| Compound | Space group | System | Theory | Result |
|---|---|---|---|---|
| CuNb4Si | P4/mcc | - | r2SCAN+rVV10 | elongation ratio of the Wulff shape 1; flatness of the Wulff polyhedron 1.028; surface area fraction of the dominant form on the equilibrium crystal shape 40 %; surface energy weighted by Wulff facet area fractions 2.71 J m-2; nanoparticle formation energy (size 5 nm) 0.046 eV atom⁻¹; sphericity of the equilibrium crystal shape 0.98 |
| Tc3Mo2Ti3 | Immm | - | r²SCAN | atomic volume 15 A^3/atom |
| Hf6N5 | C2/m | dilute La solute | r²SCAN | solution enthalpy ΔH_sol of lanthanum 1.65 eV; enthalpy of dissolution per La atom at saturation 1.65 eV; volume change per La solute atom 11.0 Å3 |
| HgZn3S4 | P-43m | (110) surface | r2SCAN+rVV10 | specific surface energy 0.6 J m-2 |